DFT results

Compound, Space group, Method, Result
FeC6H2O4N2·2H2O, "P-1, triclinic", r2SCAN+rVV10, minimum oxygen–hydrogen bond distance d_min 0.98 Å; minimum carbon–hydrogen bond distance d_min 1.08 Å; minimum carbon–oxygen bond distance d_min 1.24 Å; minimum carbon–nitrogen bond distance d_min 1.34 Å; minimum iron–oxygen bond distance d_min 2.06 Å
Ta3MnB7, Cmcm, r2SCAN, bare conduction-electron plasma energy E_p 3.75 eV; lowest principal unscreened plasma frequency 3.51 eV; −ε_1/ε_2 at 633 nm 0.24; solar absorptivity of the opaque material 36 %; light transmittance τ_v of a 10 nm layer 20 %; ⟨ε_2^inter⟩ (800–2500 nm) 61